According to r²SCAN+D3(BJ), CuNCO (space group P21/m) (remark: doubtful) has a hole mass (harmonic mean over directions) of 1.564 m_e.
According to DFT-r2SCAN, NbTaV (space group No. 74) (+4.5% shear strain between [100] and [001]) has a calculated band gap of 0.0 eV.
According to DFT-PBEsol, Sc2Ni2Ge (space group Immm) (+2% biaxial strain in the (010) plane) (remark: without LO-TO splitting) has a top optical phonon of 277 cm-1.
According to DFT-r2SCAN, Y₃Sc₂Ga₂N₇ (space group No. 166) (on the lattice of Y3Sc2Al2N7) has a calculated smallest direct gap of 1.285 eV.
According to DFT-PBEsol, Zn₂PbSiN₄ (space group No. 6) has a shear modulus (Hill average) of 54.37 GPa, a Young's modulus (Hill average) of 141.7 GPa, a Poisson's ratio (Hill average) of 0.303, a longitudinal speed of sound in a polycrystal of 5.246 km/s, a transverse speed of sound in a polycrystal of 2.790 km/s and an elastic Debye temperature of 399.5 K.
At the DFT-HSE06 level, Zr4NiSn (space group I422) (on the lattice of Zr4NiGe) shows a density of states within about 0.2 eV of the Fermi level of 0.834 states/eV per atom.
According to DFT-r2SCAN, PbZn₂HgSe₂Te₂ (space group No. 8) has an energy of formation of -0.5 eV/atom.
According to SOGGA, SrHgSi (space group P63/mmc) (+2.4% uniaxial strain along [0001]) (remark: doubtful: the k-mesh, or the interpolation on it, may be too coarse; without LO-TO splitting) has a top optical phonon of 274 cm-1.
According to DFT-r2SCAN, ZrV₂CuN (space group No. 123) (on the lattice of ZrTi2CuN) has a mean distance to the nearest neighbour of 2.240 Å and a mean distance from the V site to its 2 nearest neighbours of 2.039 Å.
According to DFT-HSE06, HfSe (space group P-6m2) has a calculated band gap of 0.0 eV.
At the BLYP level, YMn₂O₆ (space group No. 162) shows a calculated band gap of 0.0 eV.
According to DFT-HSE06, Sc₄PAsBi₂ (space group No. 10) (at 1.5 GPa) has a calculated band gap of 0.0 eV.